DFT results

Q: What does r2SCAN+U give for the mercury nickel oxide HgNiO₂ [R-3m, #166]?
A: The net magnetization is 0.00 Bohr magnetons per atom.

Q: What does r²SCAN give for VCuLi₂Se₂S₂ [Cmm2, #35]?
A: The net magnetization is 0.00 Bohr magnetons per atom.

Task: estimate the r²SCAN result for NiAl3 [Pnma].
Answer: net magnetization 0.00 Bohr magnetons per atom

Q: What does r2SCAN+rVV10 give for the lithium bismuth telluride Li₃BiTe [P4/nmm, #129]?
A: The net magnetization is 0.00 Bohr magnetons per atom.

Q: What does r2SCAN+rVV10 give for Ba2SnO2S2 [I4/mmm]?
A: The net magnetization is 0.00 Bohr magnetons per atom.

Task: estimate the r2SCAN+rVV10 result for the thallium gallium aluminum arsenide TlGaAl₂As₄ [P-42₁m, #113].
Answer: net magnetization 0.00 Bohr magnetons per atom

Task: estimate the HSE result for Na3CuH4 [I-42m].
Answer: net magnetization 0.00 Bohr magnetons per atom

Q: What does r²SCAN give for Rb3Ca2Mo2O8(AsO4) [C2/c]?
A: The net magnetization is 0.00 Bohr magnetons per atom.

Q: What does r2SCAN+rVV10 give for fluoborite (Mg₃BO₃F₃)?
A: The net magnetization is 0.00 Bohr magnetons per atom.

Q: What does HSE give for the scandium tantalum sulfide ScTa₃S₆ [P6₃/mcm, #193]?
A: The net magnetization is 0.00 Bohr magnetons per atom.

Q: What does r2SCANh give for Hg2Zn3S5 [C2]?
A: The net magnetization is 0.00 Bohr magnetons per atom.

Q: What does HSEsol give for HfScBaSbS₆ [Pc, #7]?
A: The net magnetization is 0.00 Bohr magnetons per atom.